DFT results

* CrV3 (C2/m): GGA-PBEsol theoretical band gap 0.00 eV
* Sc3YMg3 (P6_3/m): DFT-LDA theoretical band gap 0.00 eV
* CuLiRbAs (P2_1/m): HSE theoretical band gap 1.35 eV
* (100) Nb5Ta8 surface (P-1), 10.5 Å thick: HSE theoretical band gap 0.00 eV
* KNaNbOF5 (P4/nmm), (100) surface, 8.9 Å film: HSE theoretical band gap 5.91 eV
* IrNi5 (P-62m), (10-10) surface, 15.0 Å film: r²SCAN theoretical band gap 0.00 eV
* AlCu2Ba (Pmmn): r²SCAN theoretical band gap 0.00 eV
* HfScP2 (I4_1/amd): HISS theoretical band gap 0.00 eV